Computed values

compound, case, functional, remark, result
Ga dangling bond back-bonded to three N atoms near the SiO₂/GaN(11̄00) interface, "0.7 Å into the GaN from interface 1, total charge 0, reaction: Ga• + H2 → Ga-H + H", DFT-HSE06, "one path at one site in one model; the end was held apart, and is no minimum; a doubtful saddle; no saddle lies above both ends; not checked against measurements", reverse energy barrier 0.00 eV
ordinary C–C bond in the vicinity of the interface of SiO₂ with the polar surfaces of 4H-SiC (model 4), "1.1 Å into the 4H-SiC from interface 1, the Si face, (0001), of 4H-SiC against SiO2, total charge 0, reaction: C-C + HCl → C-Cl + H-C", DFT-r2SCAN, one path at one site in one model; the end is hardly a minimum; not checked against measurements, reverse energy barrier 0.01 eV; reaction energy 4.36 eV
p(2×2) asymmetric-dimer reconstruction of bare Si(100), "etch step (*Si)2(*SiBr)SiBr → (*Si)2SiBr2 + *Si (Br moving from its neighbour; once the site has reacted with 1 Br2), 1.18 nm² surface cell", rev-vdW-DF2//r2SCAN+rVV10, r2SCAN+rVV10 missed its lab check on barriers; other bonds change too; the product isn't quite the equation's, "reverse activation barrier, Ea,rev 1.12 eV"
"Si0.5Ge0.5(100)-(2×1), with one Cl on each dimer atom", "etch step (*Ge)(*Si)SiCl2 + Cl(g) → (*Si)SiCl3 + *Ge• (Cl• breaking the Si-Ge back bond, from the Si side; once the site has reacted with 1 Cl2), 1.22 nm² cell", r2SCAN+rVV10, this method missed its lab check on barriers; includes the strain of a crowded layer; its electronic state is in doubt; one random arrangement of the alloy; semilocal DFT tends to lower or remove radicals' barriers; the saddle covers only a later part of the step; the saddle covers only part of the step, "reverse activation barrier, Ea,rev 0.85 eV"
Si dangling bond with two N and one O back bonds near the Si(001)/Si₄O₅N₂ interface, "4.1 Å into the amorphous Si4O5N2 from interface 1, total charge 0, reaction: Si• + NH3 → Si-NH2 + H", r2SCAN+rVV10, one path at one site in one model; the bonds that change differ from those named; not checked against measurements, reverse energy barrier 0.15 eV
a regular In-O bond near the interface of amorphous SiO2 on amorphous InGaZnO4 (model 2), "0.2 Å into the amorphous SiO2 from interface 2, total charge 0, reaction: In-O + H2O → In-OH + H-O", DFT-HSE06, one path at one site in one model; the bonds that change differ from those named; not checked against measurements, reverse energy barrier 0.50 eV
(100) germanium with a 2×1 dimer reconstruction and every dimer atom singly H-terminated, "etch step (*Ge)GeF3 + HF(g) + H2O(g) → *GeH + GeF4(g) + H2O(g) (HF breaking the last Ge-Ge back bond, with H2O as the proton's relay; once the site has reacted with 2 HF), 1.28 nm² surface cell", HSE06-D3(BJ)//r2SCAN+rVV10, r2SCAN+rVV10 missed its lab check on barriers; may include the relief of strain in an etched pit, ΔE‡_rev (adsorbed products → TS) 1.16 eV
"β-Si₃N₄(0001), surface coverage 6.0 NH₂ nm⁻² and 6.0 NH nm⁻²", "reaction N-H* + N-Si(SiCl3)Cl2* → (N)2Si(SiCl3)Cl* + HCl (later ligand exchange; following N-H* + Si2Cl6 → N-Si(SiCl3)Cl2* + HCl; the grafted Si is bonded to one NH of the surface; SiCl3 = trichlorosilyl), 1.50 nm² surface cell", RPBE//r2SCAN+rVV10, r2SCAN+rVV10 missed its lab check on barriers; may be largely strain; other bonds change too; the saddle may be that of another motion, "ΔE‡_rev (adsorbed products) 0.54 eV; energetic span δE, max(Ej − Ei) with state j after state i, desorption included 1.55 eV"
gallium dangling bond back-bonded to three nitrogen atoms near the interface of Si₃N₄ on polar Al₀.₂₅Ga₀.₇₅N faces, "0.6 Å into the Al0.25Ga0.75N from interface 1, the metal face, (0001), of Al0.25Ga0.75N against Si3N4, total charge 0, reaction: Ga• + H2O → Ga-OH + H", HISS, one path at one site in one model; the bonds that change differ from those named; a higher saddle may be missing; the products have a lower arrangement; not checked against measurements, reverse energy barrier 0.80 eV
"OH-terminated SiO₂(101) (α-cristobalite, single silanols, 4.9 OH nm⁻²)", "etch step (*O)SiF3 + HBr(g) → *OH + SiBrF3(g) (HBr breaking the last Si-O back bond; once the site has reacted with 2 HF), 1.63 nm² surface cell", rev-vdW-DF2//r2SCAN+rVV10, r2SCAN+rVV10 missed its lab check on barriers; a higher saddle may lie on the way; the saddle covers only a later part of the step; the saddle covers only part of the step, ΔE‡_rev (adsorbed products → TS) 0.90 eV
"unsaturated bond on a Si atom bonded to three other Si atoms, close to the interface of SiO₂ on Si(001)", "0.7 Å into the Si from interface 2, total charge +1, reaction: Si-H + H on an anion → bare Si + H2", DFT-r2SCAN, one path at one site in one model; the same calculation in HSE06 missed its lab check, reverse energy barrier 0.38 eV
bare 4H-SiC(11-20), "etch step CH3F(g) → CH3 (on 1 Si) + F (on 1 Si) (CH3F breaking its C-F bond), 1.07 nm² cell", r2SCAN+rVV10, not checked against measurements; a lower path may exist; a spin crossing wasn't calculated; its electronic state is in doubt, "reverse activation barrier, Ea,rev 3.15 eV"